the study of a defect (r2SCAN, against HSE06's band edges) gives Cu on Mg's site in Ca2MgO3 [P-3m1] a defect formation energy for a midgap Fermi level, minimized over the allowed atomic chemical potentials of 0.53 eV and an E_form (lowest-energy defect site, midgap EF, growth conditions favouring the defect) of 0.53 eV. the study of a defect (r2SCAN, against HSE06's band edges) predicts that H at an interstitial site (Hᵢ) in Cd₂OTe [#122] has a defect formation energy for a midgap Fermi level, minimized over the allowed atomic chemical potentials of -0.01 eV. the study of a defect (r2SCAN, against HSE06's band edges) gives Fe on Ge's site in ZnIn2GeN4 [I-42m] a defect formation energy for a midgap Fermi level, minimized over the allowed atomic chemical potentials of 0.92 eV. the study of a defect (r2SCAN+rVV10, against HSE06's band edges) gives a Cr-for-Ti substitution (Cr_Ti) in titanium nitride fluoride (TiNF) [#59] a defect formation energy for a midgap Fermi level, minimized over the allowed atomic chemical potentials of 0.62 eV. the study of a defect (r2SCAN+rVV10, against HSE06's band edges) predicts that a Cl-for-S substitution (Cl_S) in SiSeS [#14] has a defect formation energy for a midgap Fermi level, minimized over the allowed atomic chemical potentials of 1.50 eV. the study of a defect (r2SCAN, against HSE06's band edges) predicts that a Sb-for-Sn substitution (Sb_Sn) in Ti₇Sn₃O₂₀ [#65] has a defect formation energy for a midgap Fermi level, minimized over the allowed atomic chemical potentials of -1.20 eV. the study of a defect (r2SCAN, against HSE06's band edges) predicts that a Fe-for-Si substitution (Fe_Si) in orthorhombic barium metasilicate has a defect formation energy for a midgap Fermi level, minimized over the allowed atomic chemical potentials of 0.71 eV. the study of a defect (r2SCAN, against HSE06's band edges) predicts that a Ge-for-P substitution (Ge_P) in ordered CdSn₀.₅Si₀.₅P₂ [#82] has a defect formation energy for a midgap Fermi level, minimized over the allowed atomic chemical potentials of 1.02 eV. the study of a defect (r2SCAN+rVV10, against HSE06's band edges) gives a Cu-for-Sn substitution (Cu_Sn) in stannous oxide (SnO) [#31] a defect formation energy for a midgap Fermi level, minimized over the allowed atomic chemical potentials of 1.94 eV. the study of a defect (r2SCAN+rVV10, against HSE06's band edges) gives Na at an interstitial site (Naᵢ) in TiGeTe₆ [#12] a defect formation energy for a midgap Fermi level, minimized over the allowed atomic chemical potentials of 0.90 eV and a ΔEf of the interstitial (EF at mid-gap, μ of the pure element) of -0.92 eV. the study of a defect (r2SCAN+rVV10, against HSE06's band edges) gives interstitial Al in MgCdZn2Se4 [I-42m] a defect formation energy for a midgap Fermi level, minimized over the allowed atomic chemical potentials of 2.16 eV and a ΔEf of the interstitial (EF at mid-gap, μ of the pure element) of 1.72 eV. the study of a defect (r2SCAN+rVV10, against HSE06's band edges) predicts that S at an interstitial site (Sᵢ) in ZrSnO₃ [#148] has a defect formation energy for a midgap Fermi level, minimized over the allowed atomic chemical potentials of 1.27 eV and a ΔEf of the interstitial (EF at mid-gap, μ of the pure element) of 0.22 eV. the study of a defect (r2SCAN, against HSE06's band edges) gives Cu at an interstitial site (Cuᵢ) in Ag₂ZnSiO₄ [#7] a defect formation energy for a midgap Fermi level, minimized over the allowed atomic chemical potentials of 1.57 eV and a copper interstitial defect formation energy relative to the pure element, with the Fermi level at midgap of 0.40 eV. the study of a defect (r2SCAN+rVV10, against HSE06's band edges) predicts that a Pd-for-As substitution (Pd_As) in anorpiment (diarsenic trisulfide) has a defect formation energy for a midgap Fermi level, minimized over the allowed atomic chemical potentials of 1.48 eV. the study of a defect (r2SCAN, against HSE06's band edges) predicts that Sb on Ge's site in Ba5Ge2N6 [C2/c] has a defect formation energy for a midgap Fermi level, minimized over the allowed atomic chemical potentials of 2.99 eV and an E_form (lowest-energy defect site, midgap EF, growth conditions favouring the defect) of 2.99 eV. the study of a defect (r2SCAN, against HSE06's band edges) gives interstitial Cu in CuIn2AsS2 [I-4m2] a defect formation energy for a midgap Fermi level, minimized over the allowed atomic chemical potentials of 0.85 eV and a ΔEf of the interstitial (EF at mid-gap, μ of the pure element) of 0.85 eV. the study of a defect (r2SCAN, against HSE06's band edges) gives interstitial Mg (Mgᵢ) in Ag₂MgGeO₄ [#82] a defect formation energy for a midgap Fermi level, minimized over the allowed atomic chemical potentials of 2.63 eV and a ΔEf of the interstitial (EF at mid-gap, μ of the pure element) of -3.25 eV. the study of a defect (r2SCAN, against HSE06's band edges) gives interstitial O (Oᵢ) in protoenstatite (magnesium metasilicate) a defect formation energy for a midgap Fermi level, minimized over the allowed atomic chemical potentials of 1.96 eV and a ΔEf of the interstitial (EF at mid-gap, μ of the pure element) of 0.86 eV. the study of a defect (r2SCAN+rVV10, against HSE06's band edges) predicts that a F-for-S substitution (F_S) in Rb₂US₄ [#139] has a defect formation energy for a midgap Fermi level, minimized over the allowed atomic chemical potentials of 0.33 eV. the study of a defect (r2SCAN+rVV10, against HSE06's band edges) predicts that an Au-for-Mg substitution (Au_Mg) in Mg₂CdSeS₂ [#36] has a defect formation energy for a midgap Fermi level, minimized over the allowed atomic chemical potentials of 1.05 eV. the study of a defect (r2SCAN+rVV10, against HSE06's band edges) gives an As-for-Te substitution (As_Te) in In₇Te₁₀ [#155] a defect formation energy for a midgap Fermi level, minimized over the allowed atomic chemical potentials of 0.82 eV. the study of a defect (r2SCAN, against HSE06's band edges) gives a Sb-for-Sn substitution (Sb_Sn) in ordered Sn₀.₇₅Ge₀.₂₅O₂ [#71] a defect formation energy for a midgap Fermi level, minimized over the allowed atomic chemical potentials of -1.43 eV and an E_form (lowest-energy defect site, midgap EF, growth conditions favouring the defect) of -1.43 eV. the study of a defect (r2SCAN, against HSE06's band edges) predicts that a Sc-for-Zr substitution (Sc_Zr) in orthorhombic trizirconium tetranitride has a defect formation energy for a midgap Fermi level, minimized over the allowed atomic chemical potentials of 1.20 eV. the study of a defect (r2SCAN, against HSE06's band edges) predicts that a Pt-for-B substitution (Pt_B) in tetraboron carbide (B₄C) [#8] has a defect formation energy for a midgap Fermi level, minimized over the allowed atomic chemical potentials of 5.19 eV. the study of a defect (r2SCAN, against HSE06's band edges) predicts that Li at an interstitial site (Liᵢ) in Lu₃AlO₆ [#148] has a defect formation energy for a midgap Fermi level, minimized over the allowed atomic chemical potentials of 0.09 eV and a ΔEf of the interstitial (EF at mid-gap, μ of the pure element) of -0.58 eV. the study of a defect (r2SCAN, against HSE06's band edges, with one trapped carrier's self-interaction removed) predicts that a F-for-O substitution (F_O) in orthorhombic diarsenic pentoxide has a defect formation energy for a midgap Fermi level, minimized over the allowed atomic chemical potentials of -0.17 eV. the study of a defect (r2SCAN+rVV10, against HSE06's band edges) predicts that interstitial Na in PtS2 [P-3m1] has a defect formation energy for a midgap Fermi level, minimized over the allowed atomic chemical potentials of 0.95 eV and a ΔEf of the interstitial (EF at mid-gap, μ of the pure element) of -0.91 eV. the study of a defect (r2SCAN+rVV10, against HSE06's band edges, with one trapped carrier's self-interaction removed) gives a Li-for-Cd substitution (Li_Cd) in ordered Mg₀.₄Cd₀.₆Te₀.₂S₀.₈ [#119] a defect formation energy for a midgap Fermi level, minimized over the allowed atomic chemical potentials of 0.16 eV and an E_form (lowest-energy defect site, midgap EF, growth conditions favouring the defect) of 0.14 eV. the study of a defect (r2SCAN, against HSE06's band edges) predicts that B at an interstitial site (Bᵢ) in palladium monoselenide (PdSe) [#135] has a defect formation energy for a midgap Fermi level, minimized over the allowed atomic chemical potentials of 1.31 eV and a ΔEf of the interstitial (EF at mid-gap, μ of the pure element) of 1.19 eV. the study of a defect (r2SCAN, against HSE06's band edges) predicts that F at an interstitial site (Fᵢ) in InAl₂P₃ [#9] has a defect formation energy for a midgap Fermi level, minimized over the allowed atomic chemical potentials of 1.79 eV and a ΔEf of the interstitial (EF at mid-gap, μ of the pure element) of -2.88 eV. the study of a defect (r2SCAN, against HSE06's band edges) gives N at an interstitial site (Nᵢ) in PbCl2-type calcium difluoride a defect formation energy for a midgap Fermi level, minimized over the allowed atomic chemical potentials of 7.77 eV and a ΔEf of the interstitial (EF at mid-gap, μ of the pure element) of 6.74 eV. the study of a defect (r2SCAN, against HSE06's band edges, with one trapped carrier's self-interaction removed) gives Zn at an interstitial site (Znᵢ) in triclinic La₂W₂O₉ a defect formation energy for a midgap Fermi level, minimized over the allowed atomic chemical potentials of -1.13 eV and a ΔEf of the interstitial (EF at mid-gap, μ of the pure element) of -1.13 eV.